DFT results

Q: What does DFT (PBE) give for neutral V_Hf in HfTe2 (P-3m1) (supercell of 27 atoms, under hafnium-rich conditions) (remark: doubtful: it includes the strain energy of another functional's geometry)?
A: The energy of formation is 3.8 eV.

Q: What does r2SCAN+D3(BJ) give for neutral Te_Se (site 1 of 4) in Mo4S3Se4Te (Pm) (vs. pure elements, 24 atoms/cell)?
A: The energy of formation is 0.9 eV.